First-principles data

With r2SCAN, we obtain for I(Se) in a sheet of ZrSeTe (substitution level 1/12) a lattice parameter a of 3.924 Å, a vertical height h between the lowest and highest atoms of 3.685 Å, a doped-site bond distance d_avg, averaged over the 3 nearest neighbours of 3.076 Å and a ΔA_atom/A_atom of 0.032 %.
With HSE06, we obtain for V(C)× (next to 6 Nb) in trigonal Hf2TaNb3C6 (P-3m1, No. 164) (48-atom cell, chemical potentials of the pure elements) (remark: doubtful: it includes the strain energy of another functional's geometry) a formation energy of 0.1 eV.